Simulation summary

Compound	Space group	Case	Method	Remark	Result
epsilon-tantalum(III) nitride	P-62m	ε = +3% along [1-100], all other strain components zero	r2SCAN	-	mean distance to the nearest neighbour 2.100 Å; shortest distance from Ta to its first shell of neighbours 2.050 Å; longest distance from Ta to its first shell of neighbours 2.197 Å
Ca4Mg2As2BiSb	Cm	-	LAK	-	hole mass (harmonic mean over directions) 0.412 m_e
MgCdHg2S4	P4mm	-	HSE06	-	calculated band gap 0.0 eV
Sc3Ir4Zn	R-3m	-	PET-OMat-S (machine-learned potential)	-	lowest optical phonon at the zone centre (negative if imaginary) 81.48 cm⁻¹
Mg2HgZn2Se5	R3m	-	SevenNet-l3i5 (machine-learned potential)	without LO-TO splitting	top optical phonon 298 cm⁻¹
Lu2InGaC2O2	P3m1	-	HSE06	-	calculated smallest direct gap 2.084 eV
MgCdS2	P-3m1	-	MACE-MPA-0 (machine-learned potential)	-	bulk modulus 75 GPa
AgIn5	Cmmm	-	PBEsol	-	energy of formation 0.0 eV per atom